Simulation summary

According to r2SCAN+rVV10 with HSE06 band edges, the B2 TiRe(110)/cubic La2Hf2O7(110) interface (remark: this method failed a lab check: a barrier's change between two metals on one substrate) has an electron barrier of 1.98 eV and a hole barrier of 3.92 eV. At the r2SCAN+rVV10 with HSE06 band edges level, Fm-3m Na2O(111) on I41/amd HfSiO4(100) shows a valence offset (film less substrate) of 2.44 eV and a conduction offset (film less substrate) of -1.26 eV.